Task: estimate the r²SCAN result for AuCu3-type YSn$_3$.
Answer: DOS(E$_F$) 0.60 per eV per atom

Q: What does r²SCAN give for Ni$_3$Co$_3$Te$_8$ (R$\bar{3}$m, no. 166)?
A: The DOS(E$_F$) is 0.42 per eV per atom.

Q: What does r²SCAN give for Y$_5$Zn$_2$Sn (I4/mcm, no. 140)?
A: The DOS(E$_F$) is 0.55 per eV per atom.

Task: estimate the r²SCAN result for BaRh2Ge2 (I4/mmm).
Answer: DOS(E$_F$) 0.22 per eV per atom